Calculated properties

compound & space group & method & result \\
\hline
BiCu3Cr4O12 & Im-3 & r2SCAN+U & elastic constant C$_{11}$ 403 GPa; elastic constant C$_{12}$ 136 GPa; elastic constant C$_{44}$ 109 GPa \\
SnCO3 & Pnma & r2SCAN+rVV10 & energy above the convex hull 174 meV/atom; cohesive energy E$_{c}$ 5.36 eV/atom; crystal density 4.35 g/cm³; formation energy per atom including spin-orbit coupling -1.407 eV/atom \\
Cr$_{8}$Cu$_{3}$NiS$_{16}$ & R3m & r2SCAN & shear modulus μ 36.7 GPa; Young's modulus 97.5 GPa; Poisson's coefficient ν 0.33; crystal density 4.12 g/cm³; bulk modulus (K) 94.0 GPa; universal anisotropy index A^U 0.16 \\
ZnC$_{8}$O$_{4}$F$_{4}$·4H$_{2}$O & P$\bar{1}$ & r2SCAN+rVV10 & m* of holes at 3° from the a-axis 6.1 mₑ; hole effective mass at 16° from the normal to the ac plane 36 mₑ \\
hexagonal BaSe$_{3}$V & P6$_{3}$/mmc & r2SCAN & V NQCC (absolute value) 0.474 MHz; highest pure quadrupole resonance frequency of vanadium 0.101 MHz; V$_{zz}$ at the Se nucleus -5.81 ×10²¹ V/m²; Se quadrupolar asymmetry parameter η$_{Q}$ 0.00 \\
C$_{12}$H$_{10}$Cl$_{2}$N$_{2}$O$_{6}$ & P$\bar{1}$ & r2SCAN+rVV10 & m$_{e}$* 2.60 mₑ \\
CoO$_{2}$Rb$_{3}$ & Pnma & r2SCAN & m$_{e}$* 1.60 mₑ \\
Cu8Zn2Al & Immm & r2SCAN & number of 3d electrons per copper atom in filled states 9.8; centre of gravity of the occupied Cu 3d states with respect to the Fermi energy -3.31 eV; number of 3d electrons per zinc atom in filled states 10; centre of gravity of the occupied Zn 3d states with respect to the Fermi energy -7.48 eV; number of 3p electrons per aluminum atom in filled states 2.9; centre of gravity of the occupied Al 3p states with respect to the Fermi energy -4.14 eV \\